First-principles data

Within r2SCAN+rVV10, the reaction Zr* + 4 CH3OH(g) → Zr vacancy holding 4 H + Zr(OCH3)4(g) at a top Zr atom (originally bonded to 6 O) on pristine monoclinic ZrO2(-111) (surface unit cell of 1.33 nm²) (remark: this method missed its lab check on which materials etch) is found to have an overall reaction energy per atom removed of -0.54 eV.

Within rev-vdW-DF2//r2SCAN+rVV10, the etch reaction LaCl3(s) + 2 NH3(g) → LaCl(NH2)2(g) + 2 HCl(g) of bulk crystalline LaCl3 (space group P63/m) (remark: only r2SCAN+rVV10 has a lab check's verdict) is found to have an overall reaction energy per atom removed of 5.93 eV.

The etch reaction ZnF2(s) + NMe3(g) → ZnF2(NMe3)(g) of bulk crystalline ZnF2 (space group P42/mnm) was studied in r2SCAN+rVV10, where its overall reaction energy per atom removed equals 1.70 eV.

The reaction Sn* + 4 F* + 2 Ga(NMe2)3(g) → Sn vacancy + SnF2(NMe2)2(g) + 2 GaF(NMe2)2(g) at a top Sn atom (originally bonded to 5 O and 1 F) on fluorinated rutile SnO2(110), with 9.3 F per nm² (1.29 nm² cell) was studied in rev-vdW-DF2//r2SCAN+rVV10 (remark: r2SCAN+rVV10 missed its lab check on which materials etch; sensitive to the slab's thickness), where its overall reaction energy per atom removed equals 4.01 eV.

Within HSE06-D3(BJ)//r2SCAN+rVV10, the reaction Zr* + 4 F* + 3 HCOOH(g) → Zr vacancy + ZrF(HCOO)3(g) + 3 HF(g) at a top Zr atom (originally bonded to 6 F) on β-ZrF4(-111) (1.80 nm² cell) (remark: r2SCAN+rVV10 missed its lab check on which materials etch) is found to have an overall reaction energy per atom removed of 3.02 eV.

The etch reaction SrF2(s) + 2 NH3(g) → SrF2(NH3)2(g) of bulk crystalline SrF2 (space group Fm-3m) was studied in RPBE//r2SCAN+rVV10 (remark: only r2SCAN+rVV10 has a lab check's verdict), where its overall reaction energy per atom removed equals 2.03 eV.

Within rev-vdW-DF2//r2SCAN+rVV10, the etch reaction LiF(s) + iPrOH(g) → Li(OiPr)(g) + HF(g) of bulk crystalline LiF (space group Fm-3m) (remark: only r2SCAN+rVV10 has a lab check's verdict) is found to have an overall reaction energy per atom removed of 3.42 eV.